DFT results

compound & system & functional & remark & d$_{min}$(Al–N) [Å] & maximum Al–N bond length [Å] & Al–N bond length to the adsorbate [Å] \\
\hline
clean (10$\bar{1}$0) surface of AlN & surface Al atom (bonded to 3 N, and to N of the adsorbate; 0.1 Å above the adsorbate-free surface's top heavy atom) beside intact adsorbed SiH3(NMe2), coverage 1.08 per nm² & r²SCAN+rVV10 & at best metastable, as a reacted form is lower & 1.82 & 1.93 & 2.13 \\